DFT results

compound; symmetry; functional; mean electron effective mass [m_e]
Rb3Tl3PbCl8; R-3m; r2SCAN+rVV10; 0.58
NaZn2(HPO4)(PO4); P-1; r²SCAN; 0.52